1. gamma-gallium selenide (R3m): r2SCAN + spin-orbit coupling Seebeck coefficient along a at zero doping and T = 600 K -974 μV K⁻¹, undoped c-axis Seebeck coefficient at 600 K 523 μV K⁻¹
2. Tl2SnCl6 (thallium hexachlorostannate) (Fm-3m), holes: HSE06 + spin-orbit coupling maximum S²σ/τ at room temperature 14 ×10¹⁰ W/(m K² s), maximum S²σ/τ at 600 K 33 ×10¹⁰ W/(m K² s), maximum S²σ/τ at 900 K 48 ×10¹⁰ W/(m K² s)